Computed values

At the r2SCAN level, interstitial H in loosely packed, low-density amorphous InGaZnO4 (5.53 g/cm³) (averaged over samples) (remark: a learned potential made the glass; not checked against measurements; the RPA puts such levels lower in energy) shows a transition level below conduction band (+1/-1, between each charge's most stable site, counting only the hydride at -1) of -0.89 eV.